First-principles data

chalcopyrite ZnSiP2
functional: r²SCAN
electron mass (in the ab plane): 0.29 m_e
electron mass (along c): 0.76 m_e
experimental value: electron mass = 0.11 m_e (300 K, Hall effect), electron mass = 0.11 m_e

NiPdF6 in R-3, rhombohedral
functional: r2SCAN+U
electron mass (in the ab plane): 5.5 m_e
electron mass (along c): 2.5 m_e

CsKOsBr6 in C2, monoclinic
functional: r2SCAN+rVV10
electron mass (normal to the ab plane): 48 m_e

Na3CuF7 in Cm, monoclinic
functional: r²SCAN
electron mass (along [101]): 4.3 m_e

MnIn(BF4)2 in P-3m1, trigonal
functional: r2SCAN+U
electron mass (in the ab plane): 3.7 m_e
electron mass (along c): 0.87 m_e

Cm(IO3)3 in P21/c, monoclinic
functional: r²SCAN
electron mass (along b): 3.5 m_e
electron mass (at 14° from [101]): 3.6 m_e
electron mass (at 20° from [10−1]): 7.1 m_e

La4N2Te3 in C2/m, monoclinic
functional: r2SCAN+rVV10
electron mass (along b): 0.28 m_e
electron mass (normal to the bc plane): 0.52 m_e
electron mass (along c): 2.2 m_e

Co(OH)F in R3m
functional: r2SCAN+U+rVV10
electron mass (in the ab plane): 0.72 m_e
electron mass (along c): 0.97 m_e

C9H13Cl3N2O in P-1, triclinic
functional: r2SCAN+rVV10
electron mass (at 5° from [1−11]): 11 m_e
electron mass (at 29° from the normal to the ac plane): 17 m_e

NaAg2AcF8 in I422, tetragonal
functional: r²SCAN
electron mass (in the ab plane): 39 m_e

Pb2ZrTiO6 in I4mm, tetragonal
functional: r²SCAN
electron mass (in the ab plane): 0.68 m_e
electron mass (along c): 36 m_e

KZnRhF6 in Imma
functional: r²SCAN
electron mass (along b): 1.1 m_e
electron mass (along a): 15 m_e
electron mass (along c): 29 m_e

Mn3SBr7 in P3
functional: r2SCAN+U+rVV10
electron mass (in the ab plane): 2.6 m_e
electron mass (along c): 2.7 m_e

EuBiO2I in P21/m, monoclinic
functional: r²SCAN
electron mass (along b): 0.62 m_e
electron mass (at 12° from [10−1]): 0.76 m_e
electron mass (at 9° from [101]): 3.9 m_e

KSnP in R3m, rhombohedral
functional: r2SCAN+rVV10
electron mass (in the ab plane): 0.29 m_e
electron mass (along c): 0.62 m_e

C2H4ONF in P-1, triclinic
functional: r2SCAN+rVV10
electron mass (at 12° from [1−1−1]): 1.0 m_e
electron mass (at 21° from [110]): 1.6 m_e
electron mass (at 15° from [01−1]): 2.9 m_e

Cs2EuMgSb2 in P-4m2, tetragonal
functional: r2SCAN+rVV10
electron mass (in the ab plane): 0.30 m_e
electron mass (along c): 0.61 m_e

TlRh(CO3)2 in R-3, rhombohedral
functional: r²SCAN
electron mass (in the ab plane): 4.4 m_e
electron mass (along c): 34 m_e

Li3Cu2FeO6 in C2/m, monoclinic
functional: r2SCAN+U
electron mass (along b): 1.6 m_e
electron mass (at 24° from [101]): 3.3 m_e
electron mass (at 18° from [10−1]): 36 m_e

Sb2(SO4)3 in R-3, rhombohedral
functional: r²SCAN
electron mass (in the ab plane): 2.9 m_e
electron mass (along c): 2.6 m_e

Ca(BF4)2 in C2/m, monoclinic
functional: r²SCAN
electron mass (at 8° from c): 0.72 m_e
electron mass (across that direction): 0.81 m_e

CaPdSeO6 in P312, trigonal
functional: r²SCAN
electron mass (in the ab plane): 2.8 m_e
electron mass (along c): 8.0 m_e

C20H24F6N6O2Si in P-1, triclinic
functional: r2SCAN+rVV10
electron mass (at 3° from [110]): 2.2 m_e
electron mass (at 12° from [1−10]): 5.4 m_e
electron mass (at 2° from the normal to the ab plane): 38 m_e

CdCo(AsO4)(OH) in Pnma
functional: r2SCAN+U
electron mass (along c): 0.32 m_e
electron mass (along b): 0.37 m_e
electron mass (along a): 0.40 m_e